DFT results

When the gas-phase dissociative electron attachment e⁻ + Ti(SiH3)(OMe)3 → Ti(OMe)3⁻ + SiH3 is calculated with PBE0-D3(BJ)//ωB97X-D3(BJ) (remark: not checked against measurements), the thermochemical threshold at 0 K is 2.09 eV.
We ran B2GP-PLYP-D3(BJ)//ωB97X-D3(BJ) on the gas-phase ion-pair formation e⁻ + Ge(OH)(dmamp) → Ge(dmamp)⁺ + OH⁻ + e⁻ (dmamp: 1-dimethylamino-2-methyl-2-propoxo) (remark: not checked against measurements) and found that its thermochemical threshold at 0 K is 7.79 eV.
When the gas-phase dissociative electron attachment e⁻ + APTES → CH3CH2OSi(CH2CH2)(OCH2CH3)2 + CH2NH2⁻ (parent molecule: (3-aminopropyl)triethoxysilane) is calculated with r2SCAN-D4//ωB97X-D3(BJ) (remark: not checked against measurements), the thermochemical threshold at 0 K is 3.73 eV.
When the gas-phase dissociative ionization e⁻ + GaMe(nPr) → GaMe + nPr⁺ (rearranged) + 2 e⁻ is calculated with CCSD(T)//ωB97X-D3(BJ) (remark: not checked against measurements), the thermochemical threshold at 0 K is 8.50 eV.